Relaxed structures from a DFT study of Bi on S's site in Ge4Se3S (P-1)

They can include metastable forms and reference structures, such as a clean host or a free molecule. Learned potentials proposed many of the starting structures, and made any amorphous part.

A periodic cell (BiGe72S17Se54, charge +1), relaxed in r2SCAN+rVV10:
144
Lattice="7.2487 8.5952 -10.8559 7.1351 8.7137 10.8612 10.3895 -8.62 10.8881" pbc="T T T"
S 5.528 6.359 -7.145
Se 7.84 9.224 -6.979
Ge 7.936 6.668 -6.879
Ge 7.773 4.414 -4.687
Ge 13.412 4.636 -4.118
Ge 10.017 7.61 -4.116
Se 10.145 5.058 -3.939
Bi 6.708 7.577 -3.933
S 12.448 7.994 -3.788
Se 9.05 10.841 -3.808
Se 6.986 5.39 -1.952
Se 4.735 2.22 -1.681
Se 10.574 2.171 -1.661
Se 12.942 5.077 -1.623
Se 9.631 7.948 -1.561
Se 11.969 10.861 -1.627
Ge 2.201 1.858 -1.46
Ge 8.044 1.899 -1.513
Ge 13.926 1.833 -1.421
Ge 10.434 4.699 -1.424
Ge 4.554 4.784 -1.405
Ge 12.853 7.628 -1.42
Ge 11.787 13.404 -1.45
Ge 9.479 10.488 -1.303
Ge 7.286 7.508 -0.585
Ge 11.919 1.047 1.346
Ge 6.041 1.052 1.319
Ge 10.953 6.834 1.327
Ge 15.632 12.568 1.296
Ge 17.81 1.005 1.394
Ge 8.504 3.827 1.401
Ge 14.374 3.892 1.433
Ge 16.748 6.776 1.367
Ge 13.309 9.661 1.417
Se 15.574 15.095 1.494
Se 3.538 0.673 1.615
Se 9.407 0.691 1.617
Se 15.298 0.661 1.633
Se 5.97 3.602 1.58
Se 11.837 3.583 1.627
Se 8.406 6.419 1.608
Se 14.233 6.432 1.637
Se 16.655 9.315 1.648
Se 10.782 9.355 1.646
Se 13.143 12.208 1.598
Se 17.735 3.523 1.708
S 4.131 -2.225 3.765
S 9.988 -2.212 3.808
Se 6.448 0.732 3.828
Se 12.329 0.702 3.848
S 3.075 3.525 3.789
S 14.791 3.527 3.81
S 8.92 3.562 3.772
Se 5.378 6.494 3.839
Se 11.253 6.473 3.834
S 7.843 9.344 3.814
S 13.737 9.294 3.789
Se 16.103 12.18 3.844
Se 10.167 12.255 3.829
Se 17.141 6.434 3.879
Ge 6.512 -1.824 4.117
Ge 12.385 -1.843 4.142
Ge 3.134 1.095 4.115
Ge 8.976 1.131 4.114
Ge 14.854 1.095 4.133
Ge 5.46 3.915 4.086
Ge 11.314 3.919 4.113
Ge 13.783 6.869 4.126
Ge 19.664 6.871 4.15
Ge 16.122 9.598 4.137
Ge 10.249 9.705 4.139
Ge 12.676 12.667 4.063
Ge 17.163 3.874 4.206
Ge 7.869 6.947 4.163
Ge 14.327 -1.108 6.682
Ge 5.135 1.806 6.734
Ge 11.006 1.774 6.731
Ge 7.601 4.764 6.715
Ge 13.456 4.755 6.735
Ge 9.906 7.562 6.73
Ge 15.772 7.572 6.746
Ge 12.369 10.526 6.697
Ge 18.26 10.517 6.724
Ge 11.955 -4.019 6.767
Ge 8.632 -0.997 6.76
Ge 19.353 4.758 6.769
Ge 21.646 7.567 6.759
Ge 16.959 1.789 6.927
Se 8.674 -3.553 7.028
Se 14.437 -3.615 6.994
Se 7.661 2.218 6.997
Se 13.541 2.202 7.004
Se 12.419 7.978 6.991
Se 18.3 7.973 7.021
S 14.779 10.813 6.966
S 11.024 -0.642 7.086
S 9.98 5.138 7.054
S 21.729 5.147 7.075
S 15.834 5.152 7.09
S 20.631 10.92 7.067
Se 9.199 -6.441 9.242
Se 8.142 -0.66 9.248
Se 14.011 -0.693 9.178
Se 10.578 2.232 9.223
Se 7.058 5.124 9.191
Se 12.933 5.114 9.224
Se 18.801 5.118 9.248
Se 9.481 8.026 9.204
Se 21.222 8.006 9.247
Se 15.328 8.066 9.236
Se 11.582 -3.548 9.264
Se 16.423 2.273 9.317
Ge 10.412 4.772 9.422
Ge 9.081 -3.906 9.528
Ge 11.479 -0.993 9.453
Ge 13.907 1.848 9.491
Ge 8.067 1.875 9.501
Ge 16.263 4.821 9.457
Ge 18.715 7.644 9.529
Ge 6.973 7.658 9.491
Ge 12.823 7.659 9.498
Ge 14.265 3.998 12.203
Ge 20.155 3.995 12.206
Ge 10.87 6.844 12.243
Ge 22.575 6.842 12.241
Ge 13.002 -4.736 12.314
Ge 15.337 -1.767 12.252
Ge 11.927 1.063 12.297
Ge 16.701 6.855 12.296
Ge 17.773 1.121 12.36
Se 12.849 -2.176 12.496
Se 15.258 0.763 12.534
Se 11.756 3.611 12.491
Se 17.643 3.64 12.505
Se 14.178 6.534 12.49
Se 20.059 6.522 12.494
S 12.343 0.705 14.672
Se 14.665 3.664 14.712
Ge 14.718 1.114 15.028
Ge 11.396 4.076 14.988
Ge 17.187 4.088 15.01
Ge 16.85 1.922 17.616
Se 16.924 -0.624 17.877
S 19.232 2.285 17.93

A periodic cell (BiGe72S17Se54, charge +2, atomic moments summing to 0.7 μB), relaxed in r2SCAN+rVV10:
144
Lattice="7.2487 8.5952 -10.8559 7.1351 8.7137 10.8612 10.3895 -8.62 10.8881" pbc="T T T"
S 5.51 6.362 -7.152
Se 7.842 9.234 -6.963
Ge 7.9 6.689 -6.89
Ge 7.801 4.381 -4.687
Ge 13.42 4.635 -4.099
Ge 10.039 7.601 -4.022
Se 10.167 5.05 -3.897
Bi 6.707 7.549 -3.896
S 12.456 7.99 -3.764
Se 9.055 10.847 -3.795
Se 6.985 5.426 -1.915
Se 4.748 2.224 -1.677
Se 10.591 2.17 -1.644
Se 12.957 5.081 -1.603
Se 11.972 10.874 -1.605
Ge 8.064 1.893 -1.49
Se 9.638 7.951 -1.498
Ge 2.216 1.849 -1.439
Ge 13.928 1.843 -1.408
Ge 10.442 4.697 -1.391
Ge 4.556 4.786 -1.385
Ge 12.874 7.618 -1.391
Ge 11.791 13.413 -1.431
Ge 9.484 10.492 -1.276
Ge 7.316 7.478 -0.417
Ge 6.042 1.057 1.336
Ge 15.628 12.567 1.326
Ge 11.912 1.048 1.352
Ge 17.8 1.016 1.412
Ge 8.529 3.806 1.432
Ge 14.379 3.898 1.447
Ge 10.986 6.829 1.352
Ge 16.748 6.795 1.396
Ge 13.32 9.65 1.452
Se 15.577 15.091 1.523
Se 3.537 0.671 1.619
Se 9.401 0.698 1.625
Se 15.287 0.68 1.634
Se 5.985 3.61 1.594
Se 11.841 3.586 1.649
Se 13.147 12.2 1.614
Se 17.744 3.533 1.744
Se 8.454 6.393 1.668
Se 14.242 6.437 1.651
Se 16.652 9.333 1.704
Se 10.79 9.351 1.683
S 4.107 -2.2 3.81
S 9.978 -2.203 3.821
Se 6.447 0.755 3.848
S 3.093 3.527 3.799
S 14.786 3.535 3.822
S 8.938 3.562 3.8
S 13.732 9.284 3.823
Se 10.175 12.252 3.835
Se 12.319 0.713 3.855
Se 17.153 6.441 3.896
Se 5.383 6.502 3.868
Se 11.268 6.464 3.852
S 7.851 9.346 3.853
Se 16.096 12.194 3.894
Ge 12.362 -1.827 4.145
Ge 3.156 1.094 4.115
Ge 8.981 1.133 4.123
Ge 14.847 1.1 4.129
Ge 5.476 3.913 4.094
Ge 11.332 3.912 4.132
Ge 13.795 6.851 4.143
Ge 12.675 12.668 4.071
Ge 6.492 -1.795 4.166
Ge 17.149 3.888 4.226
Ge 7.861 6.961 4.234
Ge 16.106 9.594 4.198
Ge 10.26 9.705 4.165
Ge 14.32 -1.179 6.622
Ge 7.629 4.755 6.734
Ge 12.387 10.505 6.705
Ge 18.271 10.518 6.742
Ge 11.944 -4.036 6.782
Ge 8.662 -0.997 6.769
Ge 5.139 1.815 6.762
Ge 11.026 1.784 6.755
Ge 13.468 4.768 6.771
Ge 19.367 4.775 6.782
Ge 9.923 7.547 6.755
Ge 15.784 7.57 6.779
Ge 21.647 7.577 6.779
Se 14.432 -3.649 7.008
Ge 16.996 1.776 6.952
Se 7.663 2.211 7.02
Se 13.56 2.208 7.008
Se 12.437 7.961 7.022
Se 18.305 7.971 7.042
S 14.799 10.809 6.98
Se 8.684 -3.545 7.059
S 11.067 -0.647 7.078
S 10.006 5.124 7.079
S 15.847 5.15 7.099
S 21.736 5.156 7.091
S 20.637 10.917 7.081
Se 14.094 -0.697 9.122
Se 8.167 -0.654 9.249
Se 7.067 5.126 9.202
Se 9.49 8.019 9.226
Se 9.205 -6.439 9.251
Se 11.595 -3.55 9.272
Se 10.592 2.227 9.251
Se 16.45 2.265 9.338
Se 12.944 5.108 9.259
Se 18.805 5.12 9.255
Se 21.222 8.019 9.263
Se 15.336 8.058 9.276
Ge 11.55 -1.008 9.429
Ge 10.421 4.763 9.447
Ge 13.933 1.839 9.48
Ge 8.081 1.874 9.516
Ge 16.276 4.822 9.466
Ge 6.983 7.659 9.5
Ge 12.835 7.654 9.531
Ge 18.715 7.652 9.544
Ge 9.084 -3.906 9.55
Ge 14.251 4.017 12.239
Ge 20.143 3.989 12.219
Ge 22.548 6.861 12.236
Ge 13.019 -4.732 12.332
Ge 15.363 -1.746 12.297
Ge 11.921 1.078 12.338
Ge 10.88 6.84 12.289
Ge 16.674 6.866 12.311
Ge 17.78 1.122 12.403
Se 12.875 -2.17 12.504
Se 11.74 3.626 12.532
Se 17.635 3.637 12.519
Se 14.152 6.546 12.539
Se 20.037 6.522 12.515
Se 15.269 0.774 12.571
S 12.349 0.705 14.701
Se 14.665 3.671 14.739
Ge 12.429 -1.727 15.009
Ge 11.392 4.085 15.018
Ge 17.181 4.094 15.023
Ge 14.719 1.125 15.064
Ge 16.856 1.92 17.628
Se 16.926 -0.624 17.892
S 19.235 2.28 17.952

A periodic cell (BiGe32S7Se24, charge +2, atomic moments summing to 0.7 μB), relaxed in r2SCAN+rVV10:
64
Lattice="-11.7588 0.0165 -0.0215 3.5389 -2.9523 -10.8487 -3.7098 -11.5476 0.0072" pbc="T T T"
Ge -11.803 -13.453 -9.542
Ge -5.907 -13.447 -9.535
Ge -9.327 -10.598 -9.482
Ge -6.972 -7.658 -9.537
Ge -0.997 -7.687 -9.489
Ge 1.321 -4.815 -9.452
Ge -3.421 -10.667 -9.416
Ge -4.581 -4.789 -9.447
Se -8.418 -13.82 -9.256
Se -9.451 -8.046 -9.295
Se -7.094 -5.139 -9.319
Se -2.538 -13.831 -9.223
Se -5.961 -10.919 -9.217
Se -0.085 -10.94 -9.221
Se -3.51 -8.098 -9.179
Se -1.186 -5.159 -9.203
S -8.899 -10.948 -7.096
S -2.993 -10.944 -7.051
S -9.958 -5.184 -7.099
S -4.166 -5.114 -7.083
Se -6.586 -7.969 -7.037
Se -0.634 -8.035 -6.987
Se -7.654 -2.261 -7.037
Se -1.782 -2.211 -7.036
Ge -9.873 -7.596 -6.769
Ge -7.566 -4.81 -6.827
Ge -8.837 -13.361 -6.74
Ge -2.956 -13.365 -6.718
Ge -12.363 -10.575 -6.745
Ge -6.525 -10.546 -6.734
Ge -1.743 -4.74 -6.712
Ge -4.108 -7.488 -6.63
Ge 0.302 -4.165 -4.379
Ge -12.63 -12.493 -4.18
Ge -3.155 -1.135 -4.186
Ge -10.222 -9.693 -4.146
Ge -4.385 -9.746 -4.149
Ge -2.07 -6.989 -4.145
Ge -7.918 -6.875 -4.104
Ge -5.561 -3.936 -3.982
Se -4.334 -12.275 -3.887
Se -11.344 -6.603 -3.853
Se -5.422 -6.463 -3.861
S -3.138 -3.557 -3.853
Se -10.166 -12.215 -3.807
S -2.014 -9.363 -3.768
S -7.858 -9.303 -3.817
Bi -8.838 -3.666 -3.617
Se -11.771 -3.586 -1.858
Se -4.913 -9.338 -1.661
Se -2.501 -6.445 -1.659
Se -9.454 -0.672 -1.698
Se -3.548 -0.651 -1.665
Se -10.802 -9.348 -1.646
Se -8.331 -6.556 -1.564
Ge -2.567 -3.915 -1.515
Se -5.779 -3.579 -1.462
Ge -13.315 -9.693 -1.415
Ge -7.426 -9.662 -1.436
Ge -0.182 -1.104 -1.416
Ge -10.863 -6.835 -1.302
Ge -4.986 -6.837 -1.328
Ge -6.012 -1.022 -1.27
Ge -8.136 -4.171 -0.658

A periodic cell (BiGe32S7Se24, charge +3), relaxed in HSE06:
64
Lattice="-11.7588 0.0165 -0.0215 3.5389 -2.9523 -10.8487 -3.7098 -11.5476 0.0072" pbc="T T T"
Ge -11.818 -13.426 -9.479
Ge -5.931 -13.371 -9.54
Ge -9.326 -10.608 -9.454
Ge -7.02 -7.619 -9.519
Ge -1.039 -7.625 -9.517
Ge 1.267 -4.744 -9.492
Ge -3.442 -10.617 -9.43
Se -7.097 -5.112 -9.358
Ge -4.573 -4.731 -9.365
Se -9.472 -8.035 -9.317
Se -8.44 -13.769 -9.241
Se -2.56 -13.771 -9.236
Se -0.092 -10.919 -9.197
Se -5.983 -10.834 -9.238
Se -1.243 -5.093 -9.232
Se -3.53 -8.056 -9.138
S -10.009 -5.164 -7.157
S -8.899 -10.932 -7.081
S -3.009 -10.899 -7.079
Se -0.67 -7.996 -7.012
Se -6.599 -7.934 -6.967
S -4.209 -5.005 -6.992
Se -7.688 -2.255 -6.969
Se -1.811 -2.141 -7.033
Ge -7.642 -4.784 -6.906
Ge -9.938 -7.565 -6.83
Ge -8.844 -13.338 -6.715
Ge -2.982 -13.314 -6.729
Ge -6.526 -10.57 -6.739
Ge -0.628 -10.552 -6.718
Ge -1.774 -4.663 -6.741
Ge -4.131 -7.348 -6.423
Ge -7.732 -7.138 -4.639
Ge 0.209 -4.143 -4.327
Ge -4.326 -9.775 -4.114
Ge -10.221 -9.693 -4.125
Ge -2.096 -7.041 -4.096
Ge -3.087 -1.135 -4.135
Ge -5.454 -3.916 -4.019
Se -4.263 -12.291 -3.871
S -7.821 -9.406 -3.881
Se -11.404 -6.58 -3.899
Se -5.336 -6.485 -3.937
Bi -8.784 -4.019 -3.892
Ge -8.867 -1.112 -3.942
Se -10.151 -12.235 -3.792
S -1.957 -9.414 -3.752
S -3.056 -3.55 -3.815
Se -8.448 -6.105 -1.943
Se -11.742 -3.614 -1.83
Se -4.857 -9.373 -1.641
Se -10.721 -9.272 -1.625
Se -2.486 -6.479 -1.621
Se -9.372 -0.693 -1.551
Se -3.503 -0.614 -1.625
Ge -7.376 -9.629 -1.483
Ge -2.537 -3.928 -1.47
Se -5.748 -3.568 -1.47
Ge -13.226 -9.679 -1.388
Ge -4.968 -6.871 -1.38
Ge -10.875 -6.713 -1.393
Ge -0.129 -1.118 -1.386
Ge -5.966 -1.026 -1.263
Ge -8.053 -4.058 -0.453

A periodic cell (BiGe32S7Se24, charge +2, net moment 1 μB), relaxed in HSE06:
64
Lattice="-11.7588 0.0165 -0.0215 3.5389 -2.9523 -10.8487 -3.7098 -11.5476 0.0072" pbc="T T T"
Ge -11.798 -13.423 -9.498
Ge -5.906 -13.394 -9.539
Ge -9.33 -10.596 -9.463
Ge -7.022 -7.622 -9.539
Ge -1.018 -7.634 -9.529
Ge 1.309 -4.752 -9.486
Ge -3.426 -10.633 -9.427
Ge -4.545 -4.73 -9.394
Se -9.479 -8.033 -9.299
Se -7.069 -5.112 -9.348
Se -8.41 -13.772 -9.22
Se -2.537 -13.777 -9.219
Se -5.961 -10.861 -9.237
Se -0.086 -10.921 -9.18
Se -3.527 -8.06 -9.17
Se -1.195 -5.113 -9.23
S -8.881 -10.932 -7.091
S -3.002 -10.907 -7.071
S -9.967 -5.163 -7.148
Se -6.56 -7.98 -6.998
Se -0.666 -7.996 -7.016
S -4.151 -5.065 -7.034
Se -7.658 -2.261 -6.988
Se -1.782 -2.172 -7.037
Ge -7.587 -4.797 -6.881
Ge -9.928 -7.558 -6.818
Ge -8.832 -13.335 -6.705
Ge -2.965 -13.325 -6.711
Ge -6.504 -10.586 -6.741
Ge -0.622 -10.551 -6.702
Ge -1.729 -4.7 -6.735
Ge -4.074 -7.416 -6.552
Ge -7.726 -7.121 -4.652
Ge 0.192 -4.097 -4.237
Ge -4.34 -9.772 -4.107
Ge -10.228 -9.692 -4.124
Ge -2.127 -7.008 -4.085
Ge -5.462 -3.923 -4.074
Ge -3.088 -1.144 -4.131
S -7.829 -9.399 -3.88
Se -11.43 -6.554 -3.869
Se -5.349 -6.48 -3.929
Bi -8.803 -3.98 -3.887
Ge -8.886 -1.105 -3.948
Se -4.269 -12.291 -3.843
Se -10.156 -12.222 -3.789
S -3.058 -3.545 -3.779
S -1.979 -9.387 -3.734
Se -8.483 -6.109 -1.953
Se -11.805 -3.605 -1.757
Se -4.881 -9.358 -1.642
Se -10.731 -9.271 -1.633
Se -2.544 -6.457 -1.611
Se -9.393 -0.664 -1.556
Se -3.52 -0.609 -1.631
Ge -7.394 -9.627 -1.489
Se -5.808 -3.562 -1.518
Ge -13.244 -9.661 -1.379
Ge -5.03 -6.846 -1.392
Ge -10.9 -6.72 -1.375
Ge -2.596 -3.909 -1.423
Ge -0.148 -1.1 -1.355
Ge -5.984 -1.023 -1.272
Ge -8.103 -4.041 -0.508

A periodic cell (BiGe32S7Se24, charge +1), relaxed in HSE06:
64
Lattice="-11.7588 0.0165 -0.0215 3.5389 -2.9523 -10.8487 -3.7098 -11.5476 0.0072" pbc="T T T"
Ge -7.024 -7.624 -9.564
Ge -11.781 -13.43 -9.507
Ge -5.889 -13.408 -9.536
Ge -9.335 -10.593 -9.466
Ge -1.027 -7.646 -9.534
Ge 1.342 -4.767 -9.485
Ge -3.419 -10.612 -9.423
Ge -4.522 -4.738 -9.413
Se -9.488 -8.04 -9.287
Se -7.043 -5.113 -9.337
Se -8.387 -13.778 -9.197
Se -2.514 -13.792 -9.201
Se -5.948 -10.879 -9.239
Se -0.083 -10.932 -9.167
Se -3.548 -8.042 -9.207
Se -1.158 -5.132 -9.224
S -8.867 -10.93 -7.092
S -2.998 -10.912 -7.065
S -9.933 -5.171 -7.142
S -4.103 -5.109 -7.057
Se -6.533 -8.015 -7.028
Se -0.669 -8.001 -7.016
Se -7.636 -2.27 -6.999
Se -1.759 -2.191 -7.037
Ge -9.925 -7.563 -6.811
Ge -7.544 -4.816 -6.842
Ge -8.829 -13.332 -6.69
Ge -2.952 -13.33 -6.693
Ge -6.488 -10.591 -6.746
Ge -12.379 -10.539 -6.704
Ge -1.693 -4.722 -6.723
Ge -4.034 -7.468 -6.63
Ge -7.735 -7.115 -4.656
Ge 0.213 -4.05 -4.168
Ge -4.345 -9.767 -4.104
Ge -10.228 -9.714 -4.119
Ge -2.138 -6.974 -4.081
Ge -5.475 -3.93 -4.146
Ge -3.091 -1.142 -4.122
S -7.831 -9.41 -3.872
Se -5.368 -6.475 -3.927
Bi -8.785 -3.95 -3.899
Ge -8.926 -1.117 -3.934
Se -4.27 -12.286 -3.823
Se -10.166 -12.232 -3.779
Se -11.437 -6.526 -3.849
S -3.067 -3.528 -3.757
S -1.993 -9.354 -3.719
Se -8.495 -6.13 -1.961
Se -11.86 -3.592 -1.705
Se -10.737 -9.276 -1.635
Se -4.893 -9.348 -1.642
Se -2.579 -6.43 -1.607
Se -5.853 -3.565 -1.574
Se -3.522 -0.612 -1.624
Ge -7.403 -9.629 -1.487
Se -9.413 -0.622 -1.544
Ge -13.262 -9.633 -1.37
Ge -5.064 -6.829 -1.398
Ge -10.908 -6.731 -1.368
Ge -2.644 -3.884 -1.399
Ge -0.164 -1.08 -1.329
Ge -5.989 -1.032 -1.277
Ge -8.172 -3.993 -0.654

A periodic cell (BiGe32S7Se24, net moment 1 μB), relaxed in HSE06:
64
Lattice="-11.7588 0.0165 -0.0215 3.5389 -2.9523 -10.8487 -3.7098 -11.5476 0.0072" pbc="T T T"
Ge -11.774 -13.413 -9.582
Ge -5.883 -13.428 -9.53
Ge -9.323 -10.561 -9.478
Ge -6.952 -7.655 -9.55
Ge -1.055 -7.653 -9.511
Ge -4.532 -4.805 -9.474
Ge 1.344 -4.789 -9.473
Ge -3.424 -10.575 -9.426
Se -8.379 -13.815 -9.251
Se -0.082 -10.906 -9.259
Se -7.044 -5.133 -9.296
Se -2.502 -13.806 -9.223
Se -5.954 -10.901 -9.211
Se -9.447 -8.032 -9.248
Se -3.545 -8.048 -9.177
Se -1.168 -5.125 -9.239
S -8.872 -10.93 -7.104
S -2.969 -10.93 -7.064
S -9.953 -5.138 -7.132
S -4.107 -5.146 -7.106
Se -7.625 -2.2 -7.09
Se -6.551 -7.975 -7.048
Se -0.643 -7.972 -7.012
Se -1.747 -2.212 -7.036
Ge -8.815 -13.335 -6.756
Ge -12.342 -10.516 -6.769
Ge -7.576 -4.744 -6.799
Ge -2.93 -13.331 -6.719
Ge -6.502 -10.522 -6.741
Ge -9.892 -7.54 -6.746
Ge -4.05 -7.529 -6.696
Ge -1.713 -4.75 -6.74
Ge 0.217 -4.098 -4.257
Ge -12.639 -12.476 -4.239
Ge -3.126 -1.158 -4.153
Ge -10.197 -9.714 -4.119
Ge -4.378 -9.743 -4.133
Ge -2.062 -6.967 -4.118
Ge -7.945 -6.87 -4.008
Ge -5.517 -3.921 -4.006
Se -4.306 -12.28 -3.87
Bi -8.837 -3.662 -3.858
Se -10.136 -12.227 -3.822
S -7.848 -9.309 -3.767
S -2.017 -9.344 -3.761
Se -11.328 -6.568 -3.836
Se -5.444 -6.45 -3.816
S -3.106 -3.554 -3.79
Se -11.848 -3.592 -1.771
Se -9.434 -0.673 -1.733
Se -10.79 -9.357 -1.635
Se -4.9 -9.352 -1.646
Se -2.498 -6.434 -1.638
Se -3.535 -0.683 -1.649
Se -8.323 -6.554 -1.502
Se -5.862 -3.59 -1.5
Ge -13.31 -9.707 -1.418
Ge -7.408 -9.7 -1.404
Ge -2.604 -3.894 -1.432
Ge -0.157 -1.096 -1.395
Ge -10.864 -6.844 -1.314
Ge -4.974 -6.835 -1.309
Ge -6.019 -1.041 -1.306
Ge -8.323 -4.049 -1.121

A periodic cell (BiGe32S7Se24, charge -1), relaxed in HSE06:
64
Lattice="-11.7588 0.0165 -0.0215 3.5389 -2.9523 -10.8487 -3.7098 -11.5476 0.0072" pbc="T T T"
Ge -11.755 -13.415 -9.595
Ge -6.949 -7.635 -9.581
Ge -5.871 -13.446 -9.521
Ge -9.328 -10.544 -9.481
Ge -1.067 -7.667 -9.524
Ge -4.521 -4.825 -9.486
Ge 1.374 -4.807 -9.482
Ge -3.428 -10.571 -9.443
Se -7.013 -5.135 -9.272
Se -1.139 -5.142 -9.255
Se -8.359 -13.823 -9.236
Se -2.481 -13.819 -9.225
Se -5.947 -10.92 -9.216
Se -0.08 -10.907 -9.249
Se -3.561 -8.051 -9.198
Se -9.459 -8.023 -9.24
S -8.857 -10.912 -7.108
S -2.974 -10.939 -7.076
Se -6.531 -7.988 -7.064
S -4.054 -5.174 -7.106
S -9.965 -5.136 -7.138
Se -7.613 -2.168 -7.103
Se -0.661 -7.98 -7.018
Se -1.723 -2.235 -7.032
Ge -8.815 -13.317 -6.754
Ge -12.354 -10.525 -6.752
Ge -2.913 -13.341 -6.72
Ge -6.485 -10.514 -6.748
Ge -4.029 -7.55 -6.708
Ge -9.905 -7.531 -6.748
Ge -1.667 -4.782 -6.741
Ge -7.605 -4.692 -6.662
Ge -12.671 -12.485 -4.193
Ge 0.199 -4.051 -4.172
Ge -10.196 -9.731 -4.114
Ge -4.376 -9.75 -4.116
Ge -2.076 -6.944 -4.09
Ge -5.498 -3.927 -4.075
Ge -3.108 -1.165 -4.143
Ge -7.947 -6.902 -4.049
Bi -8.835 -3.681 -3.993
Se -4.286 -12.289 -3.845
Se -10.144 -12.237 -3.832
S -7.843 -9.343 -3.758
Se -11.348 -6.545 -3.835
Se -5.446 -6.465 -3.818
S -3.1 -3.548 -3.758
S -2.023 -9.324 -3.741
Se -11.89 -3.59 -1.698
Se -9.42 -0.645 -1.697
Se -10.781 -9.363 -1.636
Se -4.902 -9.354 -1.634
Se -2.518 -6.419 -1.612
Se -5.917 -3.597 -1.566
Se -3.525 -0.693 -1.644
Se -8.343 -6.526 -1.544
Ge -13.303 -9.685 -1.396
Ge -7.41 -9.712 -1.4
Ge -2.646 -3.873 -1.39
Ge -10.858 -6.846 -1.33
Ge -4.995 -6.826 -1.316
Ge -8.426 -3.974 -1.261
Ge -6.018 -1.069 -1.323
Ge -0.145 -1.089 -1.348

A periodic cell (BiGe32S7Se24, charge +1), relaxed in HSE06:
64
Lattice="-11.7588 0.0165 -0.0215 3.5389 -2.9523 -10.8487 -3.7098 -11.5476 0.0072" pbc="T T T"
Ge -11.783 -13.417 -9.565
Ge -5.883 -13.421 -9.521
Ge -9.326 -10.57 -9.469
Ge -6.957 -7.654 -9.541
Ge -1.061 -7.662 -9.502
Ge -4.528 -4.788 -9.455
Ge 1.337 -4.792 -9.463
Ge -3.432 -10.581 -9.422
Se -9.449 -8.034 -9.265
Se -7.043 -5.131 -9.307
Se -8.381 -13.806 -9.248
Se -2.513 -13.808 -9.225
Se -5.96 -10.895 -9.213
Se -0.085 -10.913 -9.206
Se -3.561 -8.042 -9.198
Se -1.175 -5.131 -9.224
S -8.88 -10.928 -7.099
S -2.994 -10.926 -7.063
S -9.945 -5.159 -7.124
S -4.115 -5.132 -7.091
Se -7.627 -2.227 -7.07
Se -6.563 -7.967 -7.038
Se -0.65 -8 -6.998
Se -1.76 -2.204 -7.027
Ge -8.821 -13.337 -6.751
Ge -9.888 -7.563 -6.767
Ge -7.565 -4.772 -6.819
Ge -2.941 -13.338 -6.728
Ge -6.51 -10.524 -6.739
Ge -0.621 -10.547 -6.721
Ge -4.053 -7.522 -6.703
Ge -1.719 -4.741 -6.733
Ge -12.596 -12.473 -4.151
Ge 0.207 -4.092 -4.22
Ge -3.102 -1.151 -4.151
Ge -10.194 -9.68 -4.13
Ge -4.378 -9.737 -4.117
Ge -2.089 -6.966 -4.102
Ge -7.895 -6.912 -4.127
Ge -5.471 -3.927 -4.054
Bi -8.832 -3.688 -3.876
Se -4.291 -12.27 -3.847
Se -10.135 -12.199 -3.822
S -7.835 -9.318 -3.785
Se -11.354 -6.549 -3.836
Se -5.413 -6.46 -3.835
S -3.078 -3.554 -3.781
S -2.015 -9.343 -3.744
Se -11.844 -3.592 -1.746
Se -9.416 -0.658 -1.693
Se -10.774 -9.332 -1.642
Se -4.902 -9.343 -1.631
Se -8.342 -6.496 -1.603
Se -2.508 -6.446 -1.616
Se -3.535 -0.662 -1.646
Se -5.856 -3.573 -1.533
Ge -13.288 -9.68 -1.397
Ge -7.408 -9.678 -1.408
Ge -2.605 -3.905 -1.416
Ge -0.155 -1.09 -1.371
Ge -10.862 -6.815 -1.319
Ge -4.993 -6.829 -1.316
Ge -6.012 -1.029 -1.292
Ge -8.295 -4.024 -1.061

A periodic cell (BiGe32S7Se24, charge +3), relaxed in DD-RSH-CAM:
64
Lattice="-11.7588 0.0165 -0.0215 3.5389 -2.9523 -10.8487 -3.7098 -11.5476 0.0072" pbc="T T T"
Ge -5.933 -13.372 -9.553
Ge -11.819 -13.426 -9.488
Ge -9.323 -10.612 -9.457
Ge -7.02 -7.621 -9.535
Ge -1.04 -7.627 -9.527
Ge 1.271 -4.748 -9.496
Ge -3.437 -10.62 -9.432
Se -7.1 -5.11 -9.372
Ge -4.572 -4.737 -9.37
Se -9.476 -8.036 -9.317
Se -8.444 -13.77 -9.243
Se -2.563 -13.773 -9.236
Se -0.093 -10.917 -9.198
Se -5.984 -10.832 -9.241
Se -1.242 -5.092 -9.236
Se -3.531 -8.058 -9.133
S -10.007 -5.164 -7.152
S -8.9 -10.933 -7.077
S -3.008 -10.898 -7.073
Se -0.672 -7.994 -7.01
Se -6.599 -7.934 -6.971
S -4.209 -5.005 -6.99
Se -7.691 -2.257 -6.971
Se -1.815 -2.138 -7.035
Ge -7.634 -4.793 -6.904
Ge -9.937 -7.564 -6.821
Ge -8.844 -13.339 -6.704
Ge -2.981 -13.313 -6.718
Ge -6.525 -10.57 -6.731
Ge -0.626 -10.552 -6.706
Ge -1.773 -4.663 -6.733
Ge -4.129 -7.348 -6.403
Ge -7.739 -7.14 -4.646
Ge 0.213 -4.134 -4.33
Ge -4.326 -9.774 -4.121
Ge -10.22 -9.696 -4.131
Ge -2.094 -7.04 -4.1
Ge -3.087 -1.136 -4.143
Ge -5.454 -3.91 -4.034
Ge -8.875 -1.099 -3.96
Se -4.259 -12.291 -3.872
S -7.82 -9.413 -3.886
Se -11.399 -6.578 -3.9
Se -5.339 -6.483 -3.935
Bi -8.771 -4.008 -3.89
Se -10.148 -12.237 -3.793
S -1.957 -9.413 -3.753
S -3.052 -3.549 -3.817
Se -8.441 -6.127 -1.933
Se -11.751 -3.615 -1.825
Se -4.856 -9.372 -1.639
Se -10.721 -9.271 -1.621
Se -2.483 -6.477 -1.62
Se -9.371 -0.691 -1.556
Se -3.5 -0.614 -1.624
Ge -7.379 -9.626 -1.482
Ge -2.545 -3.922 -1.464
Se -5.752 -3.57 -1.473
Ge -13.23 -9.678 -1.381
Ge -4.968 -6.868 -1.369
Ge -10.871 -6.71 -1.385
Ge -0.129 -1.116 -1.376
Ge -5.966 -1.026 -1.255
Ge -8.062 -4.064 -0.455
